DFT results

NaVTe3 [C2221]; DFT (PBEsol); lowest zone-center optical phonon frequency (negative if imaginary) -25.21 cm^-1
Mg4Zn2Te3S3 [P1]; r2SCAN meta-GGA; lowest zone-center optical phonon frequency (negative if imaginary) 51.89 cm^-1; relative permittivity εr (electronic contribution, averaged over directions) 5.176; mean long-wavelength refractive index 2.275
CsCl-type TiCu; r2SCAN meta-GGA (remark: without LO-TO splitting); highest Γ-point phonon frequency 208 cm^-1
BiAgSeS [P3m1]; DFT (PBEsol); calculated energy band gap 0.2 eV
PtRh2 [I4/mmm]; HSE06 hybrid DFT; DOS near EF (about ±0.2 eV) 1.019 states/eV per atom; Fermi-surface average of vF 5.730 10⁵ m/s
HfTi3C4 [Pm-3m]; DFT (PBEsol); formation energy per atom -0.9 eV/atom
LuNbS4 [I41/a]; r²SCAN+D3(BJ)-ATM (remark: doubtful); harmonic mean of the directional hole effective masses 0.968 m_0
orthorhombic copper metagermanate, +1% biaxial strain in the (001) plane; PBEsol+DMFT (remark: not the ground state); largest long-lived d-shell local moment in the paramagnetic state 0.864 Bohr magnetons; highest instantaneous on-site magnetic moment of the d electrons 0.942 Bohr magnetons
ordered Ge0.5Si0.5O2 [Cc]; r2SCAN meta-GGA; lowest zone-center optical phonon frequency (negative if imaginary) 37.94 cm^-1; relative permittivity εr (electronic contribution, averaged over directions) 2.354; mean long-wavelength refractive index 1.534
magnesium indium selenide (MgIn2Se4) [I-4]; DFT-LDA; mean atomic volume 27 Å^3/atom
Mo10AlSn [C2/m]; r2SCAN meta-GGA; mean atomic volume 16 Å^3/atom
ordered FrRb2I2.5Br0.5 [C2/m]; DFT (PBEsol); static εr 6
Sr2OsRuFe2Si4 [C222]; DFT (PBEsol) (remark: not the ground state); DOS near EF (about ±0.2 eV) 0.806 states/eV per atom; spin polarization near the Fermi level -35.80 %; G_VRH 58.03 GPa; Hill-averaged Young's modulus 143.8 GPa; max. atomic spin moment ms 1.039 Bohr magnetons; Poisson's ratio (Hill) 0.239
ordered Si0.5Ge1.5N2O [P1]; DFT (PBEsol); me* 0.37 m_0
Cu3Au-type Mg3In; rev-vdW-DF2; DOS near EF (about ±0.2 eV) 0.406 states/eV per atom; Fermi-surface average of vF 10.62 10⁵ m/s
silicon(IV) oxide (SiO2) [P6322], +2.4% uniaxial strain along [0001], other dimensions held; r2SCAN meta-GGA; E_strain 7.003 meV per atom; σ (uniaxial, tension positive) 5.944 GPa